Calculated properties

| Compound | Space group | Case | Method | Remark | Result |
|---|---|---|---|---|---|
| Au4BaSb2 | R-3m | - | PET-MAD-S 1.6 (machine-learned potential) | - | lowest zone-center optical phonon frequency (negative if imaginary) -31.22 cm-1 |
| MnK2Se2 | Ibam | - | r²SCANh | not the ground state | net spin moment 1.00 μB/atom |
| AlNi2Co | P4/mmm | - | DFT-PBEsol | - | local orbital moment on the most magnetic species 0.087 μB |
| Al3InAs2P2 | P3m1 | -1.5% uniaxial strain along [11-20], other dimensions held | mBJ | - | electron effective mass m* 0.41 m_e |